{"compound": "H loss from PH(NH₂)⁺ to give P(NH₂)⁺ in the gas phase", "method": "ωB97M-V//ωB97X-D3(BJ)", "remark": "not checked against measurements", "0 K dissociation energy [eV]": 3.35}
{"compound": "amorphous Si₃N₄ with 4.3 NH₂ and 4.3 NH per 100 Å² of surface", "system": "reaction toluidine → C7H8N* + H* (by N-H scission, opening one of the surface's Si-N bonds; toluidine = p-toluidine), 1.16 nm² of surface per supercell", "method": "ωB97M-V//r²SCAN+rVV10", "remark": "not checked against measurements; its edge-sharing tetrahedra may be unusually reactive; one patch of a glass that a learned potential made; the slab has a lower form", "reaction energy from the separated reactants to the adsorbed products [eV]": -1.29}
{"compound": "W(NtBu)2(NMe2)2 adsorbed on bare Si(100), with buckled dimers (p(2×2))", "system": "non-dissociative adsorption, θ = 0.42 nm⁻²", "method": "RPBE-D3//r²SCAN+rVV10", "remark": "the same calculation in r2SCAN+rVV10 missed its lab check; the gap nearly closes, so it's sensitive to the cell and method", "energy of adsorption, negative when adsorption is favorable [eV]": -3.30}
{"compound": "wurtzite AlN", "space_group": "P63mc", "system": "interstitial O, neutral", "method": "PBEsol", "distance between O and its 2nd closest neighboring N atom [Å]": 2.36, "k_stretch(O–N) for the 2nd closest N atom to O [eV/Å²]": 4.2}
{"compound": "ZnInGaO₄ (IGZO)", "space_group": "R3m", "system": "Sn replacing Zn, modeled as ordered, 1 x 10^20 defects per cm^3 of charge +2, ignoring phonon scattering by free carriers, mean over all directions", "method": "r²SCAN + T-matrix and Boltzmann transport", "remark": "this method missed its lab check on dopants that give free carriers; the defect's scattering is probably a little low; the real, disordered material conducts heat much less well", "phonon thermal conductivity at room temperature with defect-induced force-constant changes but no mass difference [W/(m·K)]": 22.5}
{"compound": "the aqueous cleavage of the Si-O bond of Si(OSi(OH)3)2F-OSi(OH)3 (a cluster model of SiO2) by water", "system": "3 further explicit waters, in pure water, associative path", "method": "r²SCAN-D4/SMD//B3LYP-D4", "remark": "this method missed its lab check", "ΔGRC relative to isolated reactants (T = 25 °C) [kJ mol⁻¹]": -16.1, "Gibbs energy change from the separated reactants to the first intermediate (adduct) at 25 °C [kJ mol⁻¹]": 41.2, "Gibbs free energy of the second transition state (H transfer) relative to the separated reactants at 25 °C [kJ mol⁻¹]": 43.8, "G(INT2, adduct) − G(separated reactants) at 25 °C [kJ mol⁻¹]": 43.0, "relative Gibbs energy of the third transition state (hydrogen transfer, 25 °C, separated reactants = 0) [kJ mol⁻¹]": 44.7, "relative Gibbs energy of intermediate 3 (adduct, 25 °C, separated reactants = 0) [kJ mol⁻¹]": 44.9}
{"compound": "reaction 4 Al(C2H5)3(g) + 2 Ti(CH3)Cl3(g) → TiAl2(s) + 2 Al(C2H5)2Cl(g) + TiCl4(g) + 9 C2H2(g) + 14 H2(g)", "method": "rev-vdW-DF2", "remark": "this method missed its lab check, putting depositions too far uphill", "electronic contribution to the reaction energy [eV]": 26.11, "Gibbs free energy of reaction at 200 °C and 1 bar partial pressure of each gas [eV]": 10.77, "Gibbs free energy of reaction at 300 °C and 1 bar partial pressure of each gas [eV]": 8.24, "Gibbs free energy of reaction at 400 °C and 1 bar partial pressure of each gas [eV]": 5.69}
{"compound": "Cu2O(100) with 5.6 bridging OH per nm² (a model of copper's native oxide)", "system": "reaction O-H* + Ru(dmpd)2 → O-Ru(dmpd)* + Hdmpd (Ru(dmpd)2 = bis(2,4-dimethylpentadienyl)ruthenium), 1.43 nm² cell, gas at 10 Pa", "method": "transition-state theory on rev-vdW-DF2//r²SCAN+rVV10", "remark": "this method missed its lab check on sticking probabilities; the saddle may be that of another motion", "Ea(from adsorbed state, 250 °C) in the Arrhenius rate law [eV]": 1.11, "decadic logarithm of the rate coefficient in s⁻¹ for reaction out of the adsorbed state at 250 °C": 2.5, "lg(k_rev/s⁻¹), T = 250 °C": 8.0, "log10 of the reactive sticking probability at 250 °C": -9.2}